DFT results

Crystal & Case & Theory & Remark & Result \\
\hline
OH-terminated SiO$_2$(101) (α-cristobalite, single silanols, 4.9 OH nm⁻²) & etch step (*O)SiF3 + CH2F2(g) → *OCH2F + SiF4(g) (CH2F2 breaking the last Si-O back bond; once the site has reacted with 2 HF), 1.63 nm² supercell & transition-state theory on HSE06-D3(BJ)//r²SCAN+rVV10 with a CCSD(T) cluster correction & r2SCAN+rVV10 missed its lab check on barriers & log10 of the rate of crossing the barrier in s⁻¹ (from the gas at 1 Torr, per free site, 25 °C) -40.6; log10 of the rate of crossing the barrier in s⁻¹ (from the gas at 1 Torr, per free site, 250 °C) -23.2; log10 of the rate of crossing the barrier in s⁻¹ (from the gas at 1 Torr, per free site, 600 °C) -13.7; log10 of the rate constant of crossing the barrier in s⁻¹ (from the adsorbed state, 25 °C) -34.8; log10 of the rate constant of crossing the barrier in s⁻¹ (from the adsorbed state, 250 °C) -15.6; log10 of the rate constant of crossing the barrier in s⁻¹ (from the adsorbed state, 600 °C) -5.2 \\
(2×1)-reconstructed Si(100) surface with each dimer atom capped by a single Cl & etch step (*Si)2(*SiCl)SiCl + MeOH(g) → (*Si)2(*SiCl)Si(OCH3) + HCl(g) (MeOH replacing Cl), 1.18 nm² supercell & transition-state theory on HSE06-D3(BJ)//r²SCAN+rVV10 with a CCSD(T) cluster correction & r2SCAN+rVV10 missed its lab check on barriers & log10 of the rate of crossing the barrier in s⁻¹ (from the gas at 1 Torr, per free site, 25 °C) -8.3; log10 of the rate of crossing the barrier in s⁻¹ (from the gas at 1 Torr, per free site, 250 °C) -4.3; log10 of the rate of crossing the barrier in s⁻¹ (from the gas at 1 Torr, per free site, 600 °C) -2.1; log10 of the rate constant of crossing the barrier in s⁻¹ (from the adsorbed state, 25 °C) -1.0; log10 of the rate constant of crossing the barrier in s⁻¹ (from the adsorbed state, 250 °C) 3.8 \\
clean Si(001)-2×1, with its top layer of Ge & reaction Ge2H6(g) → GeH3* + GeH3* (dissociative adsorption; the two halves go to facing atoms of two dimer rows) at whichever two nearby dimer atoms give the lowest path (bare Ge and bare Ge), 2.36 nm² cell & transition-state theory on RPBE//r²SCAN+rVV10 & r2SCAN+rVV10 missed its lab check on barriers & log10 of the rate of crossing the barrier in s⁻¹ (from the gas at 1 Torr, per free site, 400 °C) -6.5; log10 of the rate of crossing the barrier in s⁻¹ (from the gas at 1 Torr, per free site, 600 °C) -4.6; log10 of the rate of crossing the barrier in s⁻¹ (from the gas at 1 Torr, per free site, 800 °C) -3.4; log10 of the rate of crossing the barrier in s⁻¹ (from the gas at 1 Torr, per free site, 1000 °C) -2.5 \\
H-Ge(110) surface with each top Ge atom singly terminated & etch step (*Ge)(*GeH)GeF2 + HCl(g) → (*Ge)GeClF2 + *GeH2 (HCl breaking the Ge-Ge chain bond; once the site has reacted with 1 HF), 1.36 nm² supercell & transition-state theory on HSE06-D3(BJ)//r²SCAN+rVV10 & r2SCAN+rVV10 missed its lab check on barriers & log10 of the rate of crossing the barrier in s⁻¹ (from the gas at 1 Torr, per free site, 25 °C) -20.3; log10 of the rate of crossing the barrier in s⁻¹ (from the gas at 1 Torr, per free site, 250 °C) -10.4; log10 of the rate of crossing the barrier in s⁻¹ (from the gas at 1 Torr, per free site, 600 °C) -5.0; log10 of the rate constant of crossing the barrier in s⁻¹ (from the adsorbed state, 25 °C) -15.0; log10 of the rate constant of crossing the barrier in s⁻¹ (from the adsorbed state, 250 °C) -3.4; log10 of the rate constant of crossing the barrier in s⁻¹ (from the adsorbed state, 600 °C) 2.9 \\
clean InP(110) surface & etch step *In + *PH2 + HCl(g) → *In-Cl + PH3(g) (HCl turning PH2 into PH3; once the site has reacted with 2 HCl), surface unit cell of 1.47 nm² & transition-state theory on rev-vdW-DF2//r²SCAN+rVV10 & not checked against measurements; a higher saddle may lie on the way; the barrier may be largely the molecule's release from another site; the reference surface relaxed to a lower form & log10 of the rate of crossing the barrier in s⁻¹ (from the gas at 1 Torr, per free site, 25 °C) 2.4; log10 of the rate of crossing the barrier in s⁻¹ (from the gas at 1 Torr, per free site, 250 °C) 2.2; log10 of the rate of crossing the barrier in s⁻¹ (from the gas at 1 Torr, per free site, 600 °C) 2.2; log10 of the rate constant of crossing the barrier in s⁻¹ (from the adsorbed state, 25 °C) 2.6; log10 of the rate constant of crossing the barrier in s⁻¹ (from the adsorbed state, 250 °C) 7.1; log10 of the rate constant of crossing the barrier in s⁻¹ (from the adsorbed state, 600 °C) 9.5 \\
H-covered 4H-SiC(000-1) with bilayer steps & reaction SiH2Cl2(g) + H* → SiH2Cl* + HCl(g) (exchange with a surface group; the two bonds swap partners) at a surface Si atom at a step's edge, 2.62 nm² cell & transition-state theory on r²SCAN+rVV10 & not checked against measurements; a higher saddle may lie on the way & log10 of the rate of crossing the barrier in s⁻¹ (from the gas at 1 Torr, per free site, 1100 °C) -5.2; log10 of the rate of crossing the barrier in s⁻¹ (from the gas at 1 Torr, per free site, 1350 °C) -3.9; log10 of the rate of crossing the barrier in s⁻¹ (from the gas at 1 Torr, per free site, 1600 °C) -3.0 \\